First-principles data

r²SCAN ΔSCF on r²SCAN+rVV10 geometries run on clean In0.5Ga0.5As(110) slab, Ga atom (in C2H6Ga; bonded to 2 C, and to As of the surface) of reacted GaMe3 (split into C2H6Ga (on As) and CH3 (on Ga)), adsorption density 0.69 nm⁻² (remark: its lab check passed, but had no case like this; the alloy is an ordered stand-in; its calibration, in a metal, may not carry over; other products may be lower) finished: Ga 2p3/2 BE (vs. E_vac of the adsorbate-free surface, one-point calibration to experiment) = 1122.29 eV
PBE0-D3(BJ)/SMD//B3LYP-D4 run on peroxyacetic acid/HF oxidation of the Ge-Ge bond in Ge(GeH3)3-GeH3, a cluster model of germanium, in water, 1 mol dm⁻³ preassociated etchant, 3 further water molecules treated explicitly, oxidation in one elementary step (remark: this method missed its lab check) finished: Gibbs free energy of the reactant complex relative to the separated reactants at 25 °C = 14.7 kJ/mol, GTS − G_reactants (separated reactants) for making 2 Ge-O bonds and breaking Ge-Ge and O-O, at 25 °C = 130.7 kJ/mol, Gibbs free energy of the product complex relative to the separated reactants at 25 °C = -312.9 kJ/mol
PBE0-D3(BJ) on r²SCAN+rVV10 geometries run on bridged organosilica glass (SiCOH) with 25% CH2 and 75% O bridges (simulated as Si32C16O48H32), reaction Si-C + HBr → Si-Br + H-C of one molecule with one Si-C bond, attack on Si bonded to 2 O and 2 C, cleaving one 1.87 Å bond to C that carries 2 H and 2 Si, at 109°, 110° and 111° to that bond, site chosen for low TS energy (remark: not checked against measurements; the glass is a bond-switching model) finished: energy of the molecular precursor state relative to the gas-phase molecule plus the empty glass = -0.54 eV
rev-vdW-DF2 with spin-orbit coupling run on a bilayer of ZrSSe (S-Zr-Se from the bottom) on ZrSe2 in AbC AcB stacking, sites lettered from the bottom, anions in capitals, strained to a common lattice (remark: not checked against measurements; rough, as the gap is nearly or fully closed) finished: computed E_gap = 0.1 eV
HSE06 ΔSCF on r²SCAN geometries run on non-crystalline Ga-Zn oxide of metal composition Ga:Zn = 5:1, O atom (neighbours Ga at 1.83 Å (which has 4 O), Ga at 1.88 Å (5 O), Zn at 2.04 Å (5 O), Ga at 2.13 Å (5 O)), pristine structure from quench run 6 (remark: not checked against measurements; a learned potential made the glass) finished: O 1s core-level binding energy shift relative to the O average in the defect-free film = -0.03 eV
HISS run on ZnO, complex of a Zn vacancy defect and F replacing O, total magnetic moment 2 μB for q = +1 and 1 μB for q = 0 (remark: from an extrapolated curve; such barriers missed their lab check, and real ones can be far lower) finished: ΔEb for electron capture, q = +1 (classical, from potential energy curves along the configuration coordinate) = 0.43 eV
TASK on r²SCAN geometries run on Zn-doped GaSb (F-43m, 6.25% of Ga sites substituted, 1.1×10²¹ cm⁻³), non-SOC calculation, ordered array of charge-neutral dopants, undoped r2SCAN+rVV10 cell parameters (remark: the same calculation in HSE06 missed its lab check) finished: energy upshift ΔE of the fundamental absorption edge = 0.734 eV, optical (conductivity) effective mass of holes = 0.335 m_0, bare plasma energy = 2.13 eV
r²SCAN+rVV10 run on single Br atom on free-standing monolayer 1H-MoS2 with two S vacancies, one per face, as close together as possible, at the maximum of the minimum-energy path through the sheet (remark: bonds of the sheet break open; new bonds form within the sheet) finished: computed electronic bandgap at the Gamma point (periodic sheet, 79 atoms) = 0.42 eV
TASK on r²SCAN geometries run on F-43m GaP host with carbon incorporated at 1.56% of the phosphorus lattice positions (3.9×10²⁰ cm⁻³), neutral dopants on a regular lattice, r2SCAN cell of the dopant-free crystal, SOC off (remark: not checked against measurements) finished: EV − EF (undoped host with the same number of holes in jellium) = 0.145 eV
r²SCAN with half a core hole run on amorphous In-Ga-Zn oxide (In:Ga:Zn = 2:1:1), O atom (neighbours Zn at 1.95 Å (which has 4 O), In at 2.16 Å (6 O), In at 2.18 Å (6 O), In at 2.24 Å (5 O)), defect-free, quenched sample 6, 1 eV broadening, energy scale calibrated to ZnO's measured peak (remark: not checked against measurements; a learned potential made the glass) finished: O K-edge XAS peak cross-section (1st of 4 peaks) = 0.91 Mb, O K-edge absorption cross section at the 2nd of 4 peaks = 0.99 Mb, O K-edge absorption cross section at the 3rd of 4 peaks = 0.91 Mb, O K-edge absorption cross section at the 4th of 4 peaks = 0.39 Mb
r²SCAN+rVV10 run on zinc-blende ZnS(110), with one H2S for each top Zn, a third of them split into SH and H, band of the S-H stretch of SH bonded to Zn (mixed with the free S-H stretch of hydrogen-bonded SH2 bonded to Zn; one mode per cell), 1.2 nm² cell (remark: not checked against measurements) finished: IR intensity per cell from the dynamic dipole normal to the surface = 0.1 km/mol
r²SCAN+rVV10 run on clean Mo(110) surface, band of the in-plane vibration of H bonded to three Mo (mixed with the up-and-down vibration of H bonded to three Mo; the higher in wavenumber of 2 such; one mode per cell) at the reacting site after the step N2H4 → NHNH2* + H* (N2H4 dissociates at a bond to H), 1.1 nm² per periodic cell (remark: the product may have lower forms) finished: portion of the band attributable to the stated motion = 66 %
DFT (PBEsol) run on ScN (Fm-3m), in tension along [111], other stresses relaxed (remark: past the first instability in r2SCAN) finished: true stress at 25% elongation = 79.0 GPa, true stress at 27.5% elongation = 82.6 GPa, true stress at 30% elongation = 85.6 GPa, true stress at 32.5% elongation = 86.9 GPa, true stress at 35% elongation = 88.7 GPa, true stress at 37.5% elongation = 89.0 GPa
HSE06+D3(BJ) run on an S vacancy near the interface of amorphous HfO2 on monolayer MoS2, 1.5 Å into the monolayer MoS2 from interface 1, at a site bonded to 3 Mo (remark: one site in one model; this method missed its lab check) finished: A_iso(95Mo) of the atom with the highest spin population, q = -2 = 33.5 MHz
hybrid DFT (HSE06) run on interstitial H near the interface of amorphous Al2O3 on amorphous SiO2, 3.6 Å into the amorphous SiO2 from interface 1, bonded to 1 O at charge +1, bonded to 1 Si at charge -1 (remark: one site in one model; its depth differs with its charge; this method missed its lab check) finished: spacing of the (q/q−1) and (q+1/q) charge transition levels, U_eff = ε(q/q−1) − ε(q+1/q), at q = 0 = -3.11 eV
hybrid DFT (HSE06) run on Si vacancy near the interface in a HfO2/SiO2/Si(001) stack, 4-fold Si-coordinated site in Si, 1.7 Å away from interface 1, where the upper Si(001) face meets SiO2 (remark: one site in one model; one charge is only metastable; includes a wider rearrangement of the stack; not converged with the cell's size; this method missed its lab check) finished: vertical charge transition level above the Si VBM (charge -1 → -2) = 1.32 eV, E_relax after vertical transition (-1 → -2) = 0.14 eV, vertical charge transition level above the Si VBM (charge -2 → -1) = 0.99 eV, E_relax after vertical transition (-2 → -1) = 0.19 eV, mass-weighted atomic displacement on charge capture or emission, ΔQ (-1/-2) = 2.1 amu^½ Å